{"formula": "an O vacancy with added H near the interface of amorphous Al2O3 on amorphous SiO2", "case": "1.7 Å into the amorphous SiO2 from interface 1", "xc": "TASK", "remark": "one site in one model; the same calculation in HSE06 missed its lab check", "E_t − E_v (+1/-1), a-Al2O3 [eV]": 4.58}
{"formula": "P vacancy near the interface of Al2O3 on InP(001) with In surface termination", "case": "1.9 Å into the InP from interface 2, the lower cation-terminated (001) face of InP against Al2O3, at a site bonded to 4 In", "xc": "HSE06", "remark": "one site in one model; a metastable level; the defect moves or rebonds away from this site; includes a wider rearrangement of the stack; this method missed its lab check", "E_t − E_v (+2/+1), a-Al2O3 [eV]": 2.26, "CTL (+2/+1) depth below the a-Al2O3 CBM [eV]": 3.18}
{"formula": "carbon interstitial (C_i) in the vicinity of the Al2O3–4H-SiC(0001) interface", "case": "4.4 Å into amorphous Al2O3 from interface 2 (C face, (000-1), of 4H-SiC), bonded to 1 Al + 2 O at charge +2 and to 3 Al + 1 O at charge -2", "xc": "HSE06", "remark": "one site in one model; includes a wider rearrangement of the stack; this method missed its lab check", "E_t − E_v (0/-1), a-Al2O3 [eV]": 3.89, "CTL (0/-1) depth below the a-Al2O3 CBM [eV]": 1.55}
{"formula": "an O vacancy near the interface of orthorhombic Hf0.5Zr0.5O2(100) on amorphous Al2O3", "case": "2.8 Å into the orthorhombic Hf0.5Zr0.5O2 from interface 2, at a site bonded to 2 Hf + 2 Zr", "xc": "HSE06", "remark": "one site in one model; this method missed its lab check", "E_t − E_v (+1/0), a-Al2O3 [eV]": 3.38, "CTL (+1/0) depth below the a-Al2O3 CBM [eV]": 2.06, "ε(0/-1) above the valence band of orthorhombic-phase Hf0.5Zr0.5O2 [eV]": 5.17, "trap depth ε(0/-1) below the o-Hf0.5Zr0.5O2 CBM [eV]": 0.40, "E_t − E_v (0/-1), a-Al2O3 [eV]": 4.63, "CTL (0/-1) depth below the a-Al2O3 CBM [eV]": 0.80}